Simulation summary

Within r²SCAN+rVV10 shifted to the HSE06 gap, monoclinic C3H9N9O [P2_1, No. 4] is found to have a photon energy at which the direct absorption coefficient reaches 1 μm⁻¹ of 5.00 eV, a computed blueshift of the absorption onset from the bandgap of 0.06 eV, a photon energy at which the direct absorption coefficient reaches 10 μm⁻¹ of 5.45 eV, a direct-transition absorption coefficient α(589 nm) of 0.00 per μm and a limiting efficiency of a 0.5-micrometre-thick solar cell based on the direct absorption spectrum of 0.0 %. La2MgSnO6 [P21/c] was studied in r²SCAN shifted to the HSE06 gap, where its photon energy at which the direct absorption coefficient reaches 1 μm⁻¹ equals 6.04 eV, its computed blueshift of the absorption onset from the bandgap equals 0.26 eV, its photon energy at which the direct absorption coefficient reaches 10 μm⁻¹ equals 6.34 eV, its direct-transition absorption coefficient α(589 nm) equals 0.00 per μm and its limiting efficiency of a 0.5-micrometre-thick solar cell based on the direct absorption spectrum equals 0.0 %. tetragonal RbKCdO2 [I4mm, No. 107] was studied in r²SCAN shifted to the HSE06 gap, where its photon energy at which the direct absorption coefficient reaches 1 μm⁻¹ equals 3.73 eV, its computed blueshift of the absorption onset from the bandgap equals 0.68 eV, its photon energy at which the direct absorption coefficient reaches 10 μm⁻¹ equals 4.18 eV, its direct-transition absorption coefficient α(589 nm) equals 0.00 per μm and its limiting efficiency of a 0.5-micrometre-thick solar cell based on the direct absorption spectrum equals 0.9 %. Within r²SCAN+rVV10 shifted to the HSE06 gap, triclinic C13H32Br2N2O2 [P1, No. 1] is found to have a photon energy at which the direct absorption coefficient reaches 1 μm⁻¹ of 6.27 eV, a computed blueshift of the absorption onset from the bandgap of 0.11 eV, a photon energy at which the direct absorption coefficient reaches 10 μm⁻¹ of 6.65 eV, a direct-transition absorption coefficient α(589 nm) of 0.00 per μm and a limiting efficiency of a 0.5-micrometre-thick solar cell based on the direct absorption spectrum of 0.0 %. Within r²SCAN+U shifted to the HSE06 gap, TlFeW2O8 [P-3m1] is found to have a photon energy at which the direct absorption coefficient reaches 1 μm⁻¹ of 3.84 eV, a computed blueshift of the absorption onset from the bandgap of 0.12 eV, a photon energy at which the direct absorption coefficient reaches 10 μm⁻¹ of 3.94 eV, a direct-transition absorption coefficient α(589 nm) of 0.00 per μm and a limiting efficiency of a 0.5-micrometre-thick solar cell based on the direct absorption spectrum of 0.2 %. monoclinic C14H18MgO [C2/c, No. 15] was studied in r²SCAN+rVV10 shifted to the HSE06 gap, where its photon energy at which the direct absorption coefficient reaches 1 μm⁻¹ equals 5.11 eV, its computed blueshift of the absorption onset from the bandgap equals 0.09 eV, its photon energy at which the direct absorption coefficient reaches 10 μm⁻¹ equals 5.96 eV, its direct-transition absorption coefficient α(589 nm) equals 0.00 per μm and its limiting efficiency of a 0.5-micrometre-thick solar cell based on the direct absorption spectrum equals 0.0 %. orthorhombic LuBi3O4Cl4 [Amm2, No. 38] was studied in r²SCAN+rVV10 shifted to the HSE06 gap, where its photon energy at which the direct absorption coefficient reaches 1 μm⁻¹ equals 4.30 eV, its computed blueshift of the absorption onset from the bandgap equals 0.45 eV, its photon energy at which the direct absorption coefficient reaches 10 μm⁻¹ equals 5.19 eV, its direct-transition absorption coefficient α(589 nm) equals 0.00 per μm and its limiting efficiency of a 0.5-micrometre-thick solar cell based on the direct absorption spectrum equals 0.0 %. monoclinic SrHPO3·H2O [P2_1/c, No. 14] was studied in r²SCAN+rVV10 shifted to the HSE06 gap, where its photon energy at which the direct absorption coefficient reaches 1 μm⁻¹ equals 8.00 eV, its computed blueshift of the absorption onset from the bandgap equals 0.35 eV, its photon energy at which the direct absorption coefficient reaches 10 μm⁻¹ equals 8.46 eV, its direct-transition absorption coefficient α(589 nm) equals 0.00 per μm and its limiting efficiency of a 0.5-micrometre-thick solar cell based on the direct absorption spectrum equals 0.0 %. Within r²SCAN+rVV10 shifted to the HSE06 gap, monoclinic RbGaCl3 [P2_1/c, No. 14] is found to have a photon energy at which the direct absorption coefficient reaches 1 μm⁻¹ of 5.33 eV, a computed blueshift of the absorption onset from the bandgap of 0.03 eV, a photon energy at which the direct absorption coefficient reaches 10 μm⁻¹ of 5.34 eV, a direct-transition absorption coefficient α(589 nm) of 0.00 per μm and a limiting efficiency of a 0.5-micrometre-thick solar cell based on the direct absorption spectrum of 0.0 %. Within r²SCAN+rVV10 shifted to the HSE06 gap, Cu(OH)F [P21/c] is found to have a photon energy at which the direct absorption coefficient reaches 1 μm⁻¹ of 4.33 eV, a computed blueshift of the absorption onset from the bandgap of 0.07 eV, a photon energy at which the direct absorption coefficient reaches 10 μm⁻¹ of 4.59 eV, a direct-transition absorption coefficient α(589 nm) of 0.00 per μm and a limiting efficiency of a 0.5-micrometre-thick solar cell based on the direct absorption spectrum of 0.0 %. triclinic Cr3(P2O7)2 [P-1, No. 2] was studied in r²SCAN+U shifted to the HSE06 gap, where its photon energy at which the direct absorption coefficient reaches 1 μm⁻¹ equals 3.70 eV, its computed blueshift of the absorption onset from the bandgap equals 1.06 eV, its photon energy at which the direct absorption coefficient reaches 10 μm⁻¹ equals 6.08 eV, its direct-transition absorption coefficient α(589 nm) equals 0.00 per μm and its limiting efficiency of a 0.5-micrometre-thick solar cell based on the direct absorption spectrum equals 0.6 %. Within r²SCAN+U+rVV10 shifted to the HSE06 gap, K3Mn2Cl7 [I4/mmm] is found to have a photon energy at which the direct absorption coefficient reaches 1 μm⁻¹ of 5.66 eV, a computed blueshift of the absorption onset from the bandgap of 0.19 eV, a photon energy at which the direct absorption coefficient reaches 10 μm⁻¹ of 5.81 eV, a direct-transition absorption coefficient α(589 nm) of 0.00 per μm and a limiting efficiency of a 0.5-micrometre-thick solar cell based on the direct absorption spectrum of 0.0 %. Within r²SCAN shifted to the HSE06 gap, orthorhombic K2Ag2SiS4 [Fddd, No. 70] is found to have a photon energy at which the direct absorption coefficient reaches 1 μm⁻¹ of 3.89 eV, a computed blueshift of the absorption onset from the bandgap of 0.57 eV, a photon energy at which the direct absorption coefficient reaches 10 μm⁻¹ of 4.18 eV, a direct-transition absorption coefficient α(589 nm) of 0.00 per μm and a limiting efficiency of a 0.5-micrometre-thick solar cell based on the direct absorption spectrum of 0.3 %. monoclinic NaCoPO4 [P2_1/c, No. 14] was studied in r²SCAN+U shifted to the HSE06 gap, where its photon energy at which the direct absorption coefficient reaches 1 μm⁻¹ equals 5.12 eV, its computed blueshift of the absorption onset from the bandgap equals 0.07 eV, its photon energy at which the direct absorption coefficient reaches 10 μm⁻¹ equals 5.37 eV, its direct-transition absorption coefficient α(589 nm) equals 0.00 per μm and its limiting efficiency of a 0.5-micrometre-thick solar cell based on the direct absorption spectrum equals 0.0 %. Within r²SCAN shifted to the HSE06 gap, hexagonal Ba6Nd2Ti4O17 [P6_3/mmc, No. 194] (remark: 4f levels left out) is found to have a photon energy at which the direct absorption coefficient reaches 1 μm⁻¹ of 4.70 eV, a computed blueshift of the absorption onset from the bandgap of 0.31 eV, a photon energy at which the direct absorption coefficient reaches 10 μm⁻¹ of 5.16 eV, a direct-transition absorption coefficient α(589 nm) of 0.00 per μm and a limiting efficiency of a 0.5-micrometre-thick solar cell based on the direct absorption spectrum of 0.0 %. monoclinic Ba6La2Al4O15 [P2/c, No. 13] was studied in r²SCAN shifted to the HSE06 gap, where its photon energy at which the direct absorption coefficient reaches 1 μm⁻¹ equals 6.01 eV, its computed blueshift of the absorption onset from the bandgap equals 0.33 eV, its photon energy at which the direct absorption coefficient reaches 10 μm⁻¹ equals 6.39 eV, its direct-transition absorption coefficient α(589 nm) equals 0.00 per μm and its limiting efficiency of a 0.5-micrometre-thick solar cell based on the direct absorption spectrum equals 0.0 %. orthorhombic Cs2PbCl3F [Immm, No. 71] was studied in r²SCAN shifted to the HSE06 gap+SOC, where its photon energy at which the direct absorption coefficient reaches 1 μm⁻¹ equals 2.86 eV, its computed blueshift of the absorption onset from the bandgap equals 0.00 eV, its photon energy at which the direct absorption coefficient reaches 10 μm⁻¹ equals 4.19 eV, its direct-transition absorption coefficient α(589 nm) equals 0.00 per μm and its limiting efficiency of a 0.5-micrometre-thick solar cell based on the direct absorption spectrum equals 6.2 %. Within r²SCAN+U shifted to the HSE06 gap, monoclinic InGaTiF6 [C2, No. 5] is found to have a photon energy at which the direct absorption coefficient reaches 1 μm⁻¹ of 3.04 eV, a computed blueshift of the absorption onset from the bandgap of 0.19 eV, a photon energy at which the direct absorption coefficient reaches 10 μm⁻¹ of 3.20 eV, a direct-transition absorption coefficient α(589 nm) of 0.00 per μm and a limiting efficiency of a 0.5-micrometre-thick solar cell based on the direct absorption spectrum of 3.8 %. Within r²SCAN+rVV10 shifted to the HSE06 gap, triclinic C4H13GaN2 [P-1, No. 2] is found to have a photon energy at which the direct absorption coefficient reaches 1 μm⁻¹ of 5.57 eV, a computed blueshift of the absorption onset from the bandgap of 0.12 eV, a photon energy at which the direct absorption coefficient reaches 10 μm⁻¹ of 6.56 eV, a direct-transition absorption coefficient α(589 nm) of 0.00 per μm and a limiting efficiency of a 0.5-micrometre-thick solar cell based on the direct absorption spectrum of 0.0 %. orthorhombic BaPtH4 [Immm, No. 71] was studied in r²SCAN shifted to the HSE06 gap, where its photon energy at which the direct absorption coefficient reaches 1 μm⁻¹ equals 3.25 eV, its computed blueshift of the absorption onset from the bandgap equals 0.34 eV, its photon energy at which the direct absorption coefficient reaches 10 μm⁻¹ equals 3.57 eV, its direct-transition absorption coefficient α(589 nm) equals 0.00 per μm and its limiting efficiency of a 0.5-micrometre-thick solar cell based on the direct absorption spectrum equals 2.2 %. Within r²SCAN shifted to the HSE06 gap, Tl2ZrF6 [P42/mnm] is found to have a photon energy at which the direct absorption coefficient reaches 1 μm⁻¹ of 6.23 eV, a computed blueshift of the absorption onset from the bandgap of 0.40 eV, a photon energy at which the direct absorption coefficient reaches 10 μm⁻¹ of 6.29 eV, a direct-transition absorption coefficient α(589 nm) of 0.00 per μm and a limiting efficiency of a 0.5-micrometre-thick solar cell based on the direct absorption spectrum of 0.0 %. Within r²SCAN+rVV10 shifted to the HSE06 gap, tetragonal CsRb3S2 [P-4m2, No. 115] is found to have a photon energy at which the direct absorption coefficient reaches 1 μm⁻¹ of 3.42 eV, a computed blueshift of the absorption onset from the bandgap of 0.58 eV, a photon energy at which the direct absorption coefficient reaches 10 μm⁻¹ of 3.91 eV, a direct-transition absorption coefficient α(589 nm) of 0.00 per μm and a limiting efficiency of a 0.5-micrometre-thick solar cell based on the direct absorption spectrum of 1.3 %. rhombohedral CaIn2SnBr6 [R3, No. 146] was studied in r²SCAN+rVV10 shifted to the HSE06 gap, where its photon energy at which the direct absorption coefficient reaches 1 μm⁻¹ equals 3.65 eV, its computed blueshift of the absorption onset from the bandgap equals 0.18 eV, its photon energy at which the direct absorption coefficient reaches 10 μm⁻¹ equals 3.95 eV, its direct-transition absorption coefficient α(589 nm) equals 0.00 per μm and its limiting efficiency of a 0.5-micrometre-thick solar cell based on the direct absorption spectrum equals 0.9 %. rhombohedral Mg7SCl12 [R-3, No. 148] was studied in r²SCAN shifted to the HSE06 gap, where its photon energy at which the direct absorption coefficient reaches 1 μm⁻¹ equals 6.27 eV, its computed blueshift of the absorption onset from the bandgap equals 0.14 eV, its photon energy at which the direct absorption coefficient reaches 10 μm⁻¹ equals 6.82 eV, its direct-transition absorption coefficient α(589 nm) equals 0.00 per μm and its limiting efficiency of a 0.5-micrometre-thick solar cell based on the direct absorption spectrum equals 0.0 %. CsTl2IF2 [P21/m] was studied in r²SCAN shifted to the HSE06 gap+SOC, where its photon energy at which the direct absorption coefficient reaches 1 μm⁻¹ equals 3.62 eV, its computed blueshift of the absorption onset from the bandgap equals 0.08 eV, its photon energy at which the direct absorption coefficient reaches 10 μm⁻¹ equals 3.78 eV, its direct-transition absorption coefficient α(589 nm) equals 0.00 per μm and its limiting efficiency of a 0.5-micrometre-thick solar cell based on the direct absorption spectrum equals 0.8 %. Within r²SCAN shifted to the HSE06 gap, KPO2F2 [Pnma] is found to have a photon energy at which the direct absorption coefficient reaches 1 μm⁻¹ of 8.09 eV, a computed blueshift of the absorption onset from the bandgap of 0.72 eV, a photon energy at which the direct absorption coefficient reaches 10 μm⁻¹ of 9.33 eV, a direct-transition absorption coefficient α(589 nm) of 0.00 per μm and a limiting efficiency of a 0.5-micrometre-thick solar cell based on the direct absorption spectrum of 0.0 %. trigonal LiInSnCl6 [P-31c, No. 163] was studied in r²SCAN+rVV10 shifted to the HSE06 gap, where its photon energy at which the direct absorption coefficient reaches 1 μm⁻¹ equals 3.41 eV, its computed blueshift of the absorption onset from the bandgap equals 0.14 eV, its photon energy at which the direct absorption coefficient reaches 10 μm⁻¹ equals 3.57 eV, its direct-transition absorption coefficient α(589 nm) equals 0.00 per μm and its limiting efficiency of a 0.5-micrometre-thick solar cell based on the direct absorption spectrum equals 1.6 %. Within r²SCAN+rVV10 shifted to the HSE06 gap, monoclinic C4H5N2O3P [P2_1/c, No. 14] is found to have a photon energy at which the direct absorption coefficient reaches 1 μm⁻¹ of 4.40 eV, a computed blueshift of the absorption onset from the bandgap of 0.20 eV, a photon energy at which the direct absorption coefficient reaches 10 μm⁻¹ of 5.25 eV, a direct-transition absorption coefficient α(589 nm) of 0.00 per μm and a limiting efficiency of a 0.5-micrometre-thick solar cell based on the direct absorption spectrum of 0.0 %. Within r²SCAN shifted to the HSE06 gap, monoclinic Ca2InVO6 [P2_1/c, No. 14] is found to have a photon energy at which the direct absorption coefficient reaches 1 μm⁻¹ of 3.41 eV, a computed blueshift of the absorption onset from the bandgap of 0.10 eV, a photon energy at which the direct absorption coefficient reaches 10 μm⁻¹ of 3.53 eV, a direct-transition absorption coefficient α(589 nm) of 0.00 per μm and a limiting efficiency of a 0.5-micrometre-thick solar cell based on the direct absorption spectrum of 1.6 %. Within r²SCAN+rVV10 shifted to the HSE06 gap, rhombohedral Ba2SeS [R-3m, No. 166] is found to have a photon energy at which the direct absorption coefficient reaches 1 μm⁻¹ of 3.11 eV, a computed blueshift of the absorption onset from the bandgap of 0.21 eV, a photon energy at which the direct absorption coefficient reaches 10 μm⁻¹ of 3.37 eV, a direct-transition absorption coefficient α(589 nm) of 0.00 per μm and a limiting efficiency of a 0.5-micrometre-thick solar cell based on the direct absorption spectrum of 3.1 %. tetragonal Na5TlF8 [I-4, No. 82] was studied in r²SCAN shifted to the HSE06 gap, where its photon energy at which the direct absorption coefficient reaches 1 μm⁻¹ equals 5.36 eV, its computed blueshift of the absorption onset from the bandgap equals 0.07 eV, its photon energy at which the direct absorption coefficient reaches 10 μm⁻¹ equals 5.89 eV, its direct-transition absorption coefficient α(589 nm) equals 0.00 per μm and its limiting efficiency of a 0.5-micrometre-thick solar cell based on the direct absorption spectrum equals 0.0 %. trigonal CsGaMo2O8 [P-3m1, No. 164] was studied in r²SCAN shifted to the HSE06 gap, where its photon energy at which the direct absorption coefficient reaches 1 μm⁻¹ equals 5.78 eV, its computed blueshift of the absorption onset from the bandgap equals 0.22 eV, its photon energy at which the direct absorption coefficient reaches 10 μm⁻¹ equals 5.85 eV, its direct-transition absorption coefficient α(589 nm) equals 0.00 per μm and its limiting efficiency of a 0.5-micrometre-thick solar cell based on the direct absorption spectrum equals 0.0 %.